{"formula": "CGe2Mn2Th2", "sg": "C2/m", "xc": "r²SCAN", "density ρ [g/cc]": 9.15, "signed distance to the hull of all other phases (positive above) [meV atom⁻¹]": 17, "energy of cohesion [eV/atom]": 5.42, "density of states at the Fermi level [per eV per atom]": 0.37}
{"formula": "CuLaO6Tc2", "sg": "R32", "xc": "r²SCAN+rVV10", "density ρ [g/cc]": 7.11, "signed distance to the hull of all other phases (positive above) [meV atom⁻¹]": 119, "energy of cohesion [eV/atom]": 5.87}
{"formula": "O13Sb6Zn", "sg": "R3", "xc": "r²SCAN", "formation energy from the elements [eV/atom]": -1.46}
{"formula": "CrK2O6Re", "sg": "P63mc", "xc": "r²SCAN+U", "formation energy from the elements [eV/atom]": -2.09}
{"formula": "CrK2MnP2", "sg": "Pccm", "xc": "r²SCAN", "total magnetic moment per atom [μ_B/atom]": 0.00}
{"formula": "I4O3W2", "sg": "C2/m", "xc": "HSE06+D3", "theoretical smallest valence-to-conduction band separation at the same k-point [eV]": 0.40, "density ρ [g/cc]": 6.54, "signed distance to the hull of all other phases (positive above) [meV atom⁻¹]": 43}
{"formula": "GdPd3Te6", "sg": "R-3", "xc": "r²SCAN+rVV10", "total magnetic moment per atom [μ_B/atom]": 0.00}
{"formula": "Ac2AsHO2", "sg": "Cm", "xc": "LDA", "total magnetic moment per atom [μ_B/atom]": 0.00}